the vanadium carbide VC (P6_3/mmc) was studied in LAK, where its electronic DOS in a window of about ±0.2 eV centered on the Fermi energy equals 0.664 states/eV per atom and its mean magnitude of the group velocity on the Fermi surface equals 3.786 10⁵ m/s.
Within DFT (PBE), CrNbS4 (P-6m2) (-1.2% biaxial strain in the (0001) plane) (remark: doubtful) is found to have an electronic DOS in a window of about ±0.2 eV centered on the Fermi energy of 0.444 states/eV per atom.
the ruthenium iridium nickel silicide RuIr3Ni2Si3 (P3m1) (-1% [0001] uniaxial strain) was studied in DFT (LDA), where its electronic DOS in a window of about ±0.2 eV centered on the Fermi energy equals 0.688 states/eV per atom.
Within DFT (PBEsol), a 2D sheet of tantalum tungsten selenide TaWSe4 is found to have an electronic DOS in a window of about ±0.2 eV centered on the Fermi energy of 0.538 states/eV per atom.
HfMoPb2S4 (P-6m2) was studied in optB88-vdW, where its electronic DOS in a window of about ±0.2 eV centered on the Fermi energy equals 0.597 states/eV per atom.
Within DFT (LDA), Mn6PtNi intermetallic (P4/mmm) is found to have an electronic DOS in a window of about ±0.2 eV centered on the Fermi energy of 1.361 states/eV per atom, a spin polarisation in the vicinity of the Fermi level of 7.45 % and a largest atomic spin magnetic moment of 0.441 μ_B.
WNbCSi (R3m) was studied in DFT (PBEsol), where its electronic DOS in a window of about ±0.2 eV centered on the Fermi energy equals 0.775 states/eV per atom and its mean magnitude of the group velocity on the Fermi surface equals 4.026 10⁵ m/s.
VO2(R) (+2.4% isotropic strain within the (001) plane) was studied in WC, where its electronic DOS in a window of about ±0.2 eV centered on the Fermi energy equals 0.523 states/eV per atom, its spin polarisation in the vicinity of the Fermi level equals 81.78 % and its largest atomic spin magnetic moment equals 0.980 μ_B.
the barium zirconium germanide BaZrGe2 (Pmn2_1) (uniaxial strain ∥ [010]: +2%, transverse dimensions constant) was studied in DFT (PBEsol), where its electronic DOS in a window of about ±0.2 eV centered on the Fermi energy equals 0.598 states/eV per atom, its energy relative to the unstrained structure equals 3.277 meV atom⁻¹ and its axial stress under uniaxial loading (tensile positive) equals 2.130 GPa.
Within DFT (PBEsol), Ag3CuNi2Sn2 intermetallic (Pm) (+2% [001] uniaxial strain) (remark: doubtful: the average over energy may be far from the value at the Fermi level itself, and can even change the other way) is found to have an electronic DOS in a window of about ±0.2 eV centered on the Fermi energy of 0.444 states/eV per atom.
the titanium arsenide TiAs (P6_3/mmc) was studied in DFT (PBEsol), where its electronic DOS in a window of about ±0.2 eV centered on the Fermi energy equals 0.423 states/eV per atom.
B2 CoFe (Pm-3m) (-2% uniaxial strain along [110]) was studied in DFT (PBE), where its electronic DOS in a window of about ±0.2 eV centered on the Fermi energy equals 0.724 states/eV per atom, its mean magnitude of the group velocity on the Fermi surface equals 3.425 10⁵ m/s, its spin polarisation in the vicinity of the Fermi level equals -62.19 %, its largest atomic spin magnetic moment equals 2.757 μ_B, its energy relative to the unstrained structure equals 3.526 meV atom⁻¹ and its axial stress under uniaxial loading (tensile positive) equals -4.664 GPa. In experiments on unstrained CoFe (Pm-3m), the ordered moment is 2.9 μB (for Fe, ordered alloy, neutron diffraction and magnetometer).
Within DFT (r2SCAN), the nickel indium antimonide Ni2InSb (Pmn2_1) (-4.5% [001] uniaxial strain) is found to have an electronic DOS in a window of about ±0.2 eV centered on the Fermi energy of 0.453 states/eV per atom.
the strontium niobium titanium oxide Sr2NbTiO6 (P4/mmm) was studied in WC, where its electronic DOS in a window of about ±0.2 eV centered on the Fermi energy equals 0.183 states/eV per atom.
the lead calcium iron oxide PbCaFe2O6 (P4/mmm) was studied in DFT (PBE), where its electronic DOS in a window of about ±0.2 eV centered on the Fermi energy equals 0.227 states/eV per atom, its spin polarisation in the vicinity of the Fermi level equals -26.00 % and its largest atomic spin magnetic moment equals 2.918 μ_B.
Within DFT (r2SCAN), C15 ZrZn2 (Fd-3m) is found to have an electronic DOS in a window of about ±0.2 eV centered on the Fermi energy of 1.190 states/eV per atom.
TiW intermetallic (Cmmm) (under biaxial strain of -3% in the (001) plane, other dimensions fixed) was studied in r2SCAN+rVV10, where its electronic DOS in a window of about ±0.2 eV centered on the Fermi energy equals 1.243 states/eV per atom and its mean magnitude of the group velocity on the Fermi surface equals 4.499 10⁵ m/s.
Within r2SCAN+SOC, InGaAs2 (R-3m) is found to have an electronic DOS in a window of about ±0.2 eV centered on the Fermi energy of 0.516 states/eV per atom and a mean magnitude of the group velocity on the Fermi surface of 7.585 10⁵ m/s.
Within DFT (PBEsol), MnSiSb2 (P3m1) (+3% biaxial strain in the (0001) plane, other dimensions held) is found to have an electronic DOS in a window of about ±0.2 eV centered on the Fermi energy of 0.480 states/eV per atom, a mean magnitude of the group velocity on the Fermi surface of 4.247 10⁵ m/s, a spin polarisation in the vicinity of the Fermi level of -32.67 % and a largest atomic spin magnetic moment of 3.474 μ_B.
FeB-type HfSi was studied in DFT (PBEsol), where its electronic DOS in a window of about ±0.2 eV centered on the Fermi energy equals 0.199 states/eV per atom.
PtCo2Al6 intermetallic (P4/mmm) (4 GPa) was studied in DFT (PBE), where its electronic DOS in a window of about ±0.2 eV centered on the Fermi energy equals 0.499 states/eV per atom.
Co6ZnGeC2 (P4/mmm) (+1.6% biaxial strain in the (001) plane) was studied in DFT (PBE) (remark: doubtful), where its electronic DOS in a window of about ±0.2 eV centered on the Fermi energy equals 0.593 states/eV per atom.
TaNbCN (P4/mmm) was studied in DFT (PBEsol), where its electronic DOS in a window of about ±0.2 eV centered on the Fermi energy equals 0.410 states/eV per atom and its mean magnitude of the group velocity on the Fermi surface equals 8.215 10⁵ m/s.
K2LiMnF6 (Fm-3m) was studied in LAK, where its electronic DOS in a window of about ±0.2 eV centered on the Fermi energy equals 0.440 states/eV per atom, its spin polarisation in the vicinity of the Fermi level equals 100 % and its largest atomic spin magnetic moment equals 3.760 μ_B.